{"compound": "Ir₂CuZn₃", "space_group": "No. 65", "method": "r2SCAN meta-GGA", "unscreened free-carrier plasma energy ħω_p [eV]": 4.90, "lowest principal unscreened plasma frequency [eV]": 4.41, "lowest plasmon frequency [eV]": 15.22, "negative of the ratio of the real to the imaginary part of the permittivity at 633 nm": 0.09, "solar-weighted absorptance of an optically thick sample [%]": 42, "visible light transmittance of a 10 nm film [%]": 23}
{"compound": "Y₄BiAs₃", "space_group": "No. 194", "method": "r²SCAN+rVV10", "ε′(633 nm)": 7.7, "imaginary part of the dielectric function at 633 nm": 10}
{"compound": "Ca₃Pt₇Cu₂", "space_group": "No. 166", "method": "r2SCAN meta-GGA", "imaginary dielectric function ε_2 (interband only) at 0.5 eV": 58, "imaginary dielectric function ε_2 (interband only) at 0.75 eV": 36, "imaginary dielectric function ε_2 (interband only) at 1 eV": 37, "imaginary dielectric function ε_2 (interband only) at 1.25 eV": 38, "imaginary dielectric function ε_2 (interband only) at 1.5 eV": 41, "imaginary dielectric function ε_2 (interband only) at 2 eV": 22}
{"compound": "La₄As₃Te", "space_group": "No. 47", "method": "r²SCAN+rVV10", "unscreened free-carrier plasma energy ħω_p [eV]": 3.13, "lowest principal unscreened plasma frequency [eV]": 2.95, "lowest plasmon frequency [eV]": 0.99, "width of the transparent window on the high-energy side of the plasmon [eV]": 0.35, "solar-weighted absorptance of an optically thick sample [%]": 67, "visible light transmittance of a 10 nm film [%]": 48}
{"compound": "K₄CdP₂", "space_group": "No. 166", "method": "r²SCAN+rVV10", "second-order elastic constant C11 [GPa]": 32.9, "second-order elastic constant C12 [GPa]": 11.5, "second-order elastic constant C13 [GPa]": 8.8, "second-order elastic constant C33 [GPa]": 44.5, "second-order elastic constant C44 [GPa]": 5.5, "second-order elastic constant C14 [GPa]": -1.6}
{"compound": "La₃Ag₂Zn", "space_group": "No. 123", "method": "r2SCAN meta-GGA", "wavelength of the dip in reflectivity [nm]": 600, "reflectivity at the dip wavelength [%]": 53}
{"compound": "MnCoGe", "space_group": "No. 189", "method": "r2SCAN meta-GGA", "incompressibility [GPa]": 144}
{"compound": "Ba3Co4Si16", "space_group": "I4/mmm", "method": "r2SCAN meta-GGA", "Bader partial charge averaged over Ba sites [e]": 1.18, "Bader partial charge averaged over Co sites [e]": -0.90, "Bader partial charge averaged over Si sites [e]": 0.01}